Calculated properties

intermetallic Mg₄FeCu₁₅In₄ (R3m, #160) was studied in DFT-HSE06, where its mean density of states in a window of roughly ±0.4 eV centred on EF equals 0.340 states/eV per atom, its spin polarization P close to the Fermi level equals -1.59 % and its largest single-site spin moment (m_max) equals 3.059 μ_B. The (100) surface of Li3NbO4 (I4/mmm) (10.2 Å film) was studied in optB88-vdW, where its ionization potential equals 6.56 eV. The (11-20) surface plane of MgPb₄S₂Se₃ (R3m, #160) (8.3 Å film) was studied in HISS+SOC (remark: doubtful: the cells may differ in a second way, such as a distortion that only some of them made, so their differences needn't come from the stated change), where its conduction band minimum below the vacuum level equals 3.52 eV. Within r2SCAN+rVV10, TaMo₃S₄Te₄ (Pm, #6) is found to have an a-axis length of 5.850 Å, a unit-cell edge length b of 3.366 Å and a c-axis length of 13.66 Å.